barium strontium magnesium arsenide (BaSrMgAs2) in #36 | r2SCAN+rVV10 | phonon free energy at 50 K 25 meV atom⁻¹ | phonon free energy at 100 K 19 meV atom⁻¹ | phonon free energy at 200 K -4 meV atom⁻¹ | phonon free energy at 298 K -39 meV atom⁻¹ | phonon free energy at 600 K -190 meV atom⁻¹ | phonon free energy at 1000 K -449 meV atom⁻¹
perovskite YRuO3 | DFT (r2SCAN) | phonon free energy at 50 K 64 meV atom⁻¹ | phonon free energy at 100 K 63 meV atom⁻¹ | phonon free energy at 200 K 55 meV atom⁻¹ | phonon free energy at 298 K 39 meV atom⁻¹ | phonon free energy at 600 K -47 meV atom⁻¹ | phonon free energy at 1000 K -216 meV atom⁻¹
C4H6O6Zn in #14 | r2SCAN+rVV10 | phonon free energy at 50 K 182 meV atom⁻¹ | phonon free energy at 100 K 181 meV atom⁻¹ | phonon free energy at 200 K 175 meV atom⁻¹ | phonon free energy at 298 K 165 meV atom⁻¹ | phonon free energy at 600 K 111 meV atom⁻¹ | phonon free energy at 1000 K -1 meV atom⁻¹
Tl5Hg2I4Br5 in #140 | r2SCAN+rVV10 | phonon free energy at 50 K 8 meV atom⁻¹ | phonon free energy at 100 K -5 meV atom⁻¹ | phonon free energy at 200 K -49 meV atom⁻¹ | phonon free energy at 298 K -104 meV atom⁻¹ | phonon free energy at 600 K -318 meV atom⁻¹ | phonon free energy at 1000 K -662 meV atom⁻¹